DFT results

## cubic BaTiO3 (Pm-3m), ε_biax = -0.8% in the (001) plane
r²SCANh results
calculated smallest direct gap: 3.063 eV
experiment: unstrained BaTiO3 (Pm-3m): band gap 3.41 eV (thermal gap from high-temperature equilibrium conductivity (above 600 C), conductivity minimum vs PO2)

## tetragonal ScTaO4 (P-4m2)
GGA-PBE results
calculated smallest direct gap: 2.881 eV

## SrZrO3 (P4mm), at 5 GPa
r²SCANh results
calculated smallest direct gap: 5.205 eV

## tetragonal Ba2ZrTiO6 (P4/mmm)
GW (G0W0 from PBEsol) results
calculated smallest direct gap: 3.798 eV